compound	space group	functional	calculated band gap [eV]	observed
wurtzite CdS	P63mc	hybrid DFT (HSE06)	1.96	band gap 2.41 eV (wurtzite, 300 K)
Mg5S4Se	I4/mmm	DFT (PBE)	2.62	-